Task: estimate the r²SCAN result for LiMoRuGa (F-43m, No. 216) (at 300 K).
Answer: median free path of the heat carriers 57 nm, median group velocity of heat-carrying phonons 2.9 km/s and median lifetime of the phonons responsible for heat conduction 18 ps

Q: What does r²SCAN give for BaCu2F8 (C2)?
A: The elastic tensor component C11 is 66.3 GPa, the elastic tensor component C12 is 15.1 GPa, the elastic tensor component C13 is 28.4 GPa, the elastic tensor component C22 is 42.3 GPa, the elastic tensor component C23 is 25.3 GPa and the elastic tensor component C33 is 48.1 GPa.